DFT results

crystal & symmetry & system & functional & remark & result & lab value \\
\hline
ZnRh2Te4 & C2/m & no spin & DFT (r2SCAN) & - & modulus of rigidity 31 GPa; Young's modulus E 80 GPa & - \\
hexagonal Al5 Ba4 Ge3 & P-6m2 & - & DFT (r2SCAN) & - & ΔH$_{f}$ -0.5 eV atom⁻¹ & - \\
orthorhombic Cr1 H2 O1 Rb1 & Cmcm & - & DFT (r2SCAN) & - & theoretical E$_{g}$^dir 1.49 eV & - \\
monoclinic NaOH·3H$_{2}$O & Cm & - & DFT (r2SCAN) & - & ρ 1.56 g/cm³; ΔE vs. competing phases 23 meV/atom; E$_{coh}$ 3.54 eV atom⁻¹ & - \\
tetragonal Mn2 Mo1 O5 & I4$_{1}$/amd & - & a study of an altermagnet's splitting in HSE06 (with r2SCAN+U's k-mesh correction) & from a coarse k-mesh & mean AM spin splitting at the HSE06 level 0.042 eV & - \\
orthorhombic Br2 Ce1 I1 & Cmcm & - & r2SCAN+U & - & modulus of rigidity 9 GPa; Young's modulus E 23 GPa & - \\
orthorhombic Ba(OH)$_{2}$·H$_{2}$O & Pmc2$_{1}$ & - & r2SCAN+rVV10 & - & theoretical E$_{g}$^dir 4.95 eV & - \\
Zr3N4 & P4/mmm & - & DFT (r2SCAN) & - & ΔH$_{f}$ -1.6 eV atom⁻¹ & - \\
Fr2ZrAs2 & Pn-3m & - & r2SCAN+rVV10 & - & volume 37 A^3/atom & - \\
monoclinic Cl5 H1 Sb2 & Pm & - & r2SCAN+D4 & - & volume 29 A^3/atom & - \\
orthorhombic Cl6 Co1 Ni1 Tl2 & Pmma & - & r2SCAN+U & - & ρ 5.31 g/cm³; ΔE vs. competing phases 35 meV/atom & - \\
orthorhombic Ba2 Ga1 Te5 Y1 & Cmc2$_{1}$ & - & DFT (PBE) & - & ρ 5.41 g/cm³; ΔE vs. competing phases 6 meV/atom; E$_{coh}$ 3.84 eV atom⁻¹ & - \\
tetragonal ordered Cs$_{0.5}$Rb$_{0.5}$MgBi & P4mm & - & r2SCAN+rVV10 & - & modulus of rigidity 11 GPa; Young's modulus E 28 GPa & - \\
tetragonal Cl2 Cu1 Li1 & I-42d & - & DFT (PBE) & - & net magnetization 0.0 μ_B/atom & - \\
orthorhombic Rh2 Sb1 & Pnma & - & DFT (PBE) & - & ρ 11.04 g/cm³; ΔE vs. competing phases -10 meV/atom; E$_{coh}$ 5.04 eV atom⁻¹; DOS at the Fermi level 0.66 per eV per atom & - \\
rhombohedral Bi1 Fe1 O3 & R3m & - & r2SCAN+U & - & net magnetization 0.0 μ_B/atom & Bi1 Fe1 O3 (perovskite): saturation moment per atom 0.01 μB (in a saturating field, 5 K, weak ferromagnetism of canted antiferromagnet, epitaxial film, SQUID magnetometry) \\
tetragonal Ba1 Lu2 O5 Pt1 & P4/mbm & - & hybrid DFT (HSE06) & - & theoretical band gap 4.1 eV & - \\
K2PtPb & Cmcm & - & DFT (PBE) & - & volume 34 A^3/atom & - \\
monoclinic Br2 I2 Nb1 & C2/m & - & r2SCAN+rVV10 & - & net magnetization 0.0 μ_B/atom & - \\
monoclinic Ag2 Ir1 K2 O4 & C2/m & - & DFT (r2SCAN) & - & ρ 5.03 g/cm³; ΔE vs. competing phases 135 meV/atom; E$_{coh}$ 3.75 eV atom⁻¹ & - \\
CeMgF6 & Fm-3m & compare: mixture & BEEF-vdW & - & BEEF-vdW formation energy -3.748 eV atom⁻¹; BEEF-vdW ensemble standard deviation of the formation energy 0.230 eV atom⁻¹; spread of ΔE = E − E(competing-phase mixture) 52 meV/atom; proportion of ensemble members predicting it to be more stable than the competing-phase mixture 62 % & - \\
tetragonal Mg1 Sn1 Ti2 & P4$_{2}$/mmc & - & DFT (r2SCAN) & - & ΔH$_{f}$ -0.2 eV atom⁻¹ & - \\
LaCoRuAs2 & Cccm & - & DFT (r2SCAN) & - & highest magnetic moment on any atom 0.87 μ_B; saturation magnetization 0.00 T; absolute spin polarisation at the Fermi level 0.0 %; E(lowest non-FM order) − E(FM) -2 meV per magnetic atom & - \\
RbFe2Ni3As2 & R-3m & - & DFT (r2SCAN) & - & K$_{0}$ 74 GPa & - \\
orthorhombic Ir1 Nb1 Ni1 & Ama2 & - & DFT (r2SCAN) & - & theoretical band gap 0.0 eV & - \\
orthorhombic Ba1 O3 Si1 & Pnma & - & r2SCAN+rVV10 & - & ΔH$_{f}$ -3.3 eV atom⁻¹ & Ba1 O3 Si1 (amorphous): formation enthalpy -376 kcal/mol (298 K, glassy) \\
orthorhombic B6 Cu1 Si1 & Pbca & - & HSEsol & - & theoretical E$_{g}$^dir 1.92 eV; ρ 3.73 g/cm³; ΔE vs. competing phases 35 meV/atom & - \\
hexagonal Na1 Sb1 Sn1 & P6$_{3}$mc & - & hybrid DFT (HSE06) & - & net magnetization 0.0 μ_B/atom & - \\
hexagonal Ba1 Se3 Ta1 & P6$_{3}$/mmc & - & DFT (r2SCAN) & - & ρ 6.91 g/cm³; ΔE vs. competing phases -4 meV/atom; E$_{coh}$ 5.04 eV atom⁻¹; DOS at the Fermi level 0.26 per eV per atom & - \\
monoclinic B2 O7 Si2 & Cc & - & DFT (r2SCAN) & - & ρ 2.49 g/cm³; ΔE vs. competing phases 51 meV/atom; E$_{coh}$ 6.53 eV atom⁻¹ & - \\
orthorhombic Al1 Ba2 Li1 O4 & Cmc2$_{1}$ & - & DFT (PBE) & - & net magnetization 0.0 μ_B/atom & - \\
trigonal Ca1 Mn1 Te2 & P3m1 & - & DFT (r2SCAN) & - & ρ 4.45 g/cm³; E$_{coh}$ 3.60 eV atom⁻¹ & - \\